CrFCl2 (Immm) (-1% biaxial strain in the (001) plane) was studied in hybrid DFT (HSE06), where its theoretical bandgap equals 3.5 eV.
Within DFT-PBEsol, AuCuHf₂Sc₄ (Pmmm) (+1.5% shear strain between [010] and [001]) is found to have a theoretical bandgap of 0.0 eV.
Within HSE06+D3(BJ), PdPt₂Se₆ (P3̄1m) (+1.5% shear strain between [11-20] and [1-100]) is found to have a theoretical bandgap of 0.0 eV.
Within HSE06+D3(BJ), C10H4N2S2 (P-1) (at 4 GPa) is found to have a theoretical bandgap of 2.0 eV.
Within LDA+SOC, PbTe₂ (I4/mcm) is found to have a theoretical bandgap of 0.0 eV.
Within hybrid DFT (HSE06), Ca₂Pt₂Zn (Immm) is found to have a theoretical bandgap of 0.0 eV.
Within HSE06+D3, Br₂H₂Se₂TiZr (R3m) (-1.5% biaxial strain in the (0001) plane) is found to have a theoretical bandgap of 2.0 eV.
Within hybrid DFT (HSE06), In6NSb2PAs2 (Cm) is found to have a theoretical bandgap of 0.0 eV.